1. trigonal ordered Si₀.₅Ge₀.₅ (space group P3m1, no. 156), (112̄0) surface, 8.0 Å film, hydrogen-capped: PET-OMAD-S (machine-learned potential) E_surf with the bulk solid and H₂ molecules as reference states 0.219 J/m^2